First-principles data

| Formula | Space group | Case | Theory | Remark | Result |
|---|---|---|---|---|---|
| nickel disilicide (NiSi₂) | Fm3̄m, #225 | freestanding [110]-oriented nanowire, 1.02 nm in diameter,, 24 atoms per repeat, as Ni8Si16 | r2SCAN meta-GGA | - | mean change in bond length after relaxation, relative to the as-cut structure -1.5 %; max. NW cross-sectional width (nucleus to nucleus) 9.3 Å |
| amorphous phase of Na₂Si₂O₅ | - | reaction Na-O + H2O → Na-OH + H-O of one molecule with one Na-O bond, at one 2.2 Å bond picked for a low transition state and for a low product, with the attacked Na bonded to 3 O, and the leaving O to 1 Si and 2 Na at angles of 87° and 145° to the bond | r²SCAN+rVV10 | a learned potential made the glass; other bonds change too; rough, as the saddle's unstable mode wasn't resolved; the product is barely a minimum | zero-point correction to E_TS, with the free gas and the empty glass as reference 0.07 eV |
| amorphous InGaZnO_x (In/Ga/Zn molar ratio 2/2/1) | - | O atom (bonded to 1 In, 1 Ga and 1 Zn; 1.85 Å from the defect) at interstitial H (charge +1; as a hydroxyl; nearest metals Zn at 2.5 Å, Zn at 2.7 Å, Ga at 2.8 Å, In at 2.8 Å and In at 2.9 Å) | r2SCAN meta-GGA | not checked against measurements; a learned potential made the glass; without the cell's charged background, about 0.2 eV higher per unit of positive charge; with the core hole its sign may differ | initial-state O 1s core-level shift (CLS) from the mean O binding energy in the defect-free film 0.12 eV; defect-induced initial-state shift in the O 1s binding energy of the same atom 0.33 eV |
| the reaction CH4* → CH3* + H* on Pt(111) | - | - | rev-vdW-DF2 | this method missed its lab check | barrier height from the adsorbed reactant to the transition state 0.66 eV; transition-state energy relative to the gas-phase reactant 0.51 eV |
| rutile tin dioxide | - | Mo replacing Sn (MoSn), charge +2, atom: O with 1 Mo at 1.92 Å and 2 Sn at 2.17 to 2.18 Å, 1.9 Å from the defect | r2SCAN meta-GGA | - | ground-state partial charge on oxygen from Bader analysis -1.15 e; defect-induced change in the Bader charge on oxygen 0.14 e |
| gaseous Ru(allyl)(CO) | - | name: (allyl)(carbonyl)ruthenium | ωB97X-D3(BJ) | - | E_ZPE 2.151 eV |
| copper dialuminide (CuAl₂) | I4/mcm, #140 | freestanding 3 nm (101) film, 48 atomic layers, both faces Al-terminated and cut 0.34 Å above the next Cu layer | RPBE on rescaled r²SCAN geometries | - | g(E_F), electronic density of states per atom at the Fermi level 0.344 states/(eV atom) |
| the gas-phase reaction SiMe3(SiCl3) → SiMe3 + SiCl3 | - | - | CCSD(T)//PBE0-D3(BJ) | - | reaction enthalpy for bond cleavage at 298 K 347.8 kJ mol⁻¹ |
| amorphous InGaZnO_x (In/Ga/Zn molar ratio 1/1/4) | - | Ga atom (bonded to 4 O; 3.27 Å from the defect) at interstitial H (charge -1; as H on metal; nearest metals Zn at 1.7 Å, In at 2.0 Å, Zn at 2.4 Å, Zn at 3.1 Å and Ga at 3.3 Å) | LAK on r²SCAN geometries | such values missed their lab check; a learned potential made the glass; usually not the lowest form at this charge; the sign means little, as η is near 1 | ⁷¹Ga quadrupolar coupling constant C_Q -15.9 MHz |
| first transition state in the aqueous oxidation of the Si-C bond of Si(OSiH3)3-CH3 (a cluster model of a low-k organosilicate) by peracetic acid | - | 3 further explicit waters, etchant at 1 mol/L, multistep oxidation; at this point: Si-O forms and 3 H transfers | B3LYP-D4/C-PCM | - | d(Si–C) for the bond to the leaving group 1.868 Å; abs(ν_imag) 555 cm^-1; length of the partially formed Si-O bond 1.946 Å; entering group–reaction centre–leaving group angle 91 ° |
| bare TiN(100) | - | reaction nPrCOOH → C4H7O2* + H* (by O-H scission, with the H going to the surface's N; nPrCOOH = butanoic acid), 1.16 nm² cell | RPBE//r²SCAN+rVV10 | r2SCAN+rVV10 missed its lab check on barriers; the saddle may be that of another motion | E_TS − E_IS, with the adsorbed state as initial state (IS) -0.04 eV; transition-state level, with the zero of energy at the separated reactants -0.13 eV; largest barrier from any local minimum along the path 0.13 eV |
| unpassivated clean GaN(112̄0) surface | - | reaction Si (adatom) + Ga (top layer) → Si (top layer) + Ga (adatom) (an adatom's exchange into the top layer), 1.14 nm² cell | HSE06-D3(BJ)//r²SCAN+rVV10 | not checked against measurements; its electronic state is in doubt | barrier height 0.91 eV; activation energy of the reverse reaction 3.11 eV |
| C | Fd-3m | O on C's site, charge +1, spin 1/2, about C3v symmetry, nucleus: C with 3 C at 1.48 Å, with the most spin | DD-PBE0 on HSE06 geometries | - | A_iso(¹³C) 135 MHz; dipolar ¹³C hyperfine coupling constant T (A∥ = a_iso + 2T) 77.6 MHz; atomic spin population (Voronoi partitioning) 0.658 electrons |
| Ru on Ni's site in amorphous Ni50Ta50 | - | mean over sites | RPBE on r²SCAN geometries | not checked against measurements; a learned potential made the glass; only 2 sites gave a value; sites were chosen for an easy hop of the host's atom | E_b(solute–V_Ni), neighbouring pair, positive for attraction 0.23 eV; barrier to jump into a neighbouring Ni vacancy 1.27 eV |
| titanium disilicide (TiSi₂) | Fddd, #70 | bound B–vacancy pair, with the vacancy on the Si site,, B next to 3 Si and 3 Ti | r2SCAN meta-GGA | - | shortest boron-silicon distance 2.00 Å; shortest boron-titanium distance 2.42 Å; off-center displacement of B from the vacancy at the nearest ideal Si site 1.36 Å |
| the gas-phase ion-pair formation e⁻ + Ir(thd)(CO) → Ir(thd)⁻ + CO⁺ + e⁻ | - | thd: 2,2,6,6-tetramethyl-3,5-heptanedionato | r²SCAN-D4//ωB97X-D3(BJ) | not checked against measurements; a ground state's spin is unsure | thermochemical threshold at 0 K 16.49 eV |